Calculated properties

compound; symmetry; system; method; remark; result
RhCp(C2H4)2/H₂O thermal ALD process for Rh on Rh(211); -; doses: 10 Pa for 2 s then 100 Pa for 10 s, with 5 s purges; a mean-field microkinetic model on r2SCAN+rVV10//rev-vdW-DF2 (worse than guessing on published processes); "this model missed its lab check; every site acts as a step edge in the model; the precursor already loosens a ligand as it lands; the model has no sink for the precursor's carbon, so any that stays limits growth; the slab's lower magnetic state isn't used; no growth of Rh; that may be false, as this functional puts deposition too far uphill"; net Rh atom uptake per ALD cycle at 200 °C 0.00 atoms/nm²
gaseous Ga(CH3CH(CH3)O)F2; -; -; ωB97X-D3(BJ); -; μ 3.01 D
As-doped InGaZnO₄ (R3m, 11.1% of Zn sites substituted, 1.4×10²¹ cm⁻³); -; layer-segregated Ga–Zn crystal, periodic neutral dopants, host r2SCAN lattice, Wyckoff site symmetry 1, SOC off; DFT-r2SCAN; "not checked against measurements; another form is close in energy, and other methods may prefer it"; EF relative to the CB edge (undoped host, equal number of excess electrons, jellium countercharge) 1.344 eV
H interstitial defect in a low-density amorphous InGaZnO₄ network (5.53 g cm⁻³); -; 168-atom cell, configuration 4; DD-PBE0 + transition-state theory with r2SCAN prefactors; "a learned potential made the glass; the activation energy is too high, to judge by measurements; corrected for the glass's own relaxation"; "Ea of defect diffusion in charge state +1, 100–400 °C 1.38 eV; log10 D0 (cm²/s), q = +1, 100–400 °C -1.0"
Cl loss from cyclo[C(CH₂CH₃)(SiCl₂)CHCHCHCH]* to the surface, giving cyclo[C(CH₂CH₃)(SiCl)CHCHCHCH]* + Cl*, on Co/Si-terminated CoSi₂(110); -; -; optB88-vdW//rev-vdW-DF2; not checked against measurements; reaction energy relative to isolated adsorbed species, without coadsorbate interactions -0.19 eV
α-quartz SiO₂; No. 154; (Sn_Si + Liᵢ) complex, charge-state-specific ground-state geometry; DFT-HSE06; not checked against measurements; relaxation volume of the defect with charge 0 36.1 Å^3
reaction N2H4* → 2 NH2* on Ru(0001) precovered with 3.1 Me-amd per nm²; -; 1.59 nm² cell, Me-amd: N,N'-dimethylacetamidinate; r2SCAN+rVV10//rev-vdW-DF2; the same calculation in rev-vdW-DF2 missed its lab check on clean surfaces' barriers; "activation energy from the adsorbed reactant 0.54 eV; reverse Ea relative to isolated adsorbed products 2.71 eV"
bare θ-TaN(0001), ending in Ta; -; "N atom (in C4H12NSi; bonded to 2 C and Si, and to Ta of the surface) of reacted SiMe3(NMe2) (split into C4H12NSi (on Ta), CH2 (on Ta) and H (on Ta)), adsorption density 1.12 nm⁻²"; r2SCAN ΔSCF on r2SCAN+rVV10 geometries; "its lab check passed, but had no case like this; the surface is metastable, as it has a lower form; other products may be lower"; "N 1s core-level binding energy (CLBE, Fermi-level reference, aligned to one measured peak) 399.03 eV; ΔBE(N 1s) vs. the substrate peak 1.12 eV; initial-state N 1s chemical shift referenced to the substrate signal 0.33 eV; ΔBE_final(N 1s) vs. substrate peak 0.79 eV"
GaN(0001) after 5.7 HCl per nm² adsorb on a surface having three Ga–OH and one Ga–H₂O per four top-layer Ga atoms; -; surface area of 1.05 nm² per cell; HSE06//r2SCAN+rVV10; "a rebuilt layer, which a real surface needn't reach; the polar slab has an unscreened field; the starting surface has a lower form"; ΔE_vac vs. the unmodified surface (referenced to the potential deep in the slab) 1.42 eV
SiC; No. 186; indium replacing silicon at the carbon-core 90° Shockley partial basal dislocation, 4H polytype, Burgers vector 1/3⟨1-100⟩, line along ⟨11-20⟩, glide plane (0001), core structure: glide set, with the single-period reconstruction, one defect per 12.3 Å of line; HSE06 on r2SCAN geometries; the same calculation in r2SCAN missed its lab check in Si; "Eb to the dislocation (q = -1, Eb > 0 attractive) 1.10 eV; Eb to the dislocation (q = 0, Eb > 0 attractive) 1.45 eV"
amorphous Ga-Zn-O with Ga:Zn = 2:1; -; "O atom (bonded to 2 Ga and 1 Zn; 3.75 Å from the defect) at an O vacancy holding one H (charge +1; as H on metal; the missing O was bonded to 3 Ga; nearest metals Ga at 1.6 Å, Ga at 2.7 Å, Ga at 3.2 Å, Ga at 3.4 Å and Zn at 3.4 Å)"; DFT-r2SCAN; "such values missed their lab check; a learned potential made the glass"; "¹⁷O quadrupole coupling constant (C_Q) 5.14 MHz; electric-field-gradient (EFG) asymmetry η 0.33"
the reaction cyclo[C(O)CCH2CH2CHCCH2CH2]* + O* → cyclo[C(O)CCHCH2CHCCH2CH2]* + OH* on Pt(111); -; -; rev-vdW-DF2; this method missed its lab check; activation barrier with respect to the separately adsorbed reactants 1.02 eV
fluorinated monoclinic HfO2(001), with 7.6 bridging F per nm²; -; "surface Hf atom (bonded to 4 O and 2 F, and to F of the adsorbate; 1.5 Å below the adsorbate-free surface's top heavy atom) beside reacted NF3 (split into NO (with O from the slab, with no bond to the surface) and 3 × F (on Hf)), coverage 0.95 per nm²"; HSE06 ΔSCF on r2SCAN+rVV10 geometries; "its lab check passed, but had no case like this; one of several forms of this termination; the surface is metastable, as it has a lower form; other products may be lower; less sure for a transition metal in a compound"; ΔBE(Hf 4f7/2) vs. the substrate peak 1.06 eV
YF₃ (010) with one YF₃ unit added; -; reaction Y(CH3)2* + F* + CH4(g) → Y(CH3)3* + HF(g) at the added Y atom (originally bonded to 6 F), surface area of 1.66 nm² per cell; RPBE//r2SCAN+rVV10; not checked against measurements; energy of reaction for ligand uptake 3.27 eV
a-SiO₂ (1 OH per 6 Si, Si₃₆O₇₅H₆ supercell); -; reaction Si-O + CH3OH → Si-OCH3 + H-O of one molecule with one Si-O bond, one scissile bond of 1.63 Å selected for a low-lying transition state, with 4 O around the target Si and 2 Si around the leaving O, whose other bond is at 136° to it; PBE0-D3(BJ) on r2SCAN+rVV10 geometries; "barely checked against measurements; the glass is a bond-switching model; probably about 0.2 eV too low, to judge by coupled cluster on molecules"; energy of the transition state with respect to the separated reactants (free molecule and glass) 0.45 eV
HfZrO4; Pc; F on O's site next to Y on Zr's site, polar orthorhombic phase, Hf and Zr in alternate (001) planes, charge -1, spin 1/2, on the O site with 1 Hf and 2 Zr at a mean 2.11 Å, about C1 symmetry, nucleus: F with 1 Zr at 2.19 Å, 1 Hf at 2.21 Å and 1 Y at 2.34 Å, part of the defect, 2.19 Å from the atom with the most spin; r2SCAN on HSE06 geometries; this charge is never the stable one; spin-up minus spin-down electron count in the atom's Voronoi cell 0.017 electrons